Computed values

Within PET-OMat-S (machine-learned potential), Ta3NbCr8 (P-4m2) is found to have a formation energy of -0.11 eV per atom.